Calculated properties

When HgCuSTe [R3m] is calculated with r²SCAN, the density of states N(E) averaged over approximately EF ± 0.2 eV is 0.604 states/eV per atom.

We ran HISS+SOC on RuNi₂AgAl₄ [P4/mmm] and found that its density of states N(E) averaged over approximately EF ± 0.2 eV is 0.334 states/eV per atom.

We ran HSEsol on MnGa [P213] and found that its density of states N(E) averaged over approximately EF ± 0.2 eV is 0.656 states/eV per atom, its electron spin polarization in an energy window around EF is -44.21 % and its highest spin magnetic moment among all atomic sites is 3.990 μ_B.

We ran r2SCAN+D3(BJ) on TaWS₂Se₂ [P3m1] (+2% equibiaxial strain in (0001)) and found that its density of states N(E) averaged over approximately EF ± 0.2 eV is 0.432 states/eV per atom, its strain-induced change in total energy is 12.43 meV/atom and its mean in-plane stress (negative in compression) is 4.844 GPa.